DFT results

DFT-PBEsol gives Pt2FeCo [Imm2] an atomic orbital magnetic moment (most magnetic element) of 0.032 μB.